First-principles data

DFT (r2SCAN) run on marcasite-type RuTe2, (101) face, terminated by Te over Ru, from the bulk band edges finished: IP = 4.68 eV
DFT (r2SCAN) run on Ta2Co2AlSb [I-42d], (101) face, terminated by half a layer of Co over TaSb, Co and TaAl, from the bulk band edges finished: IP = 4.59 eV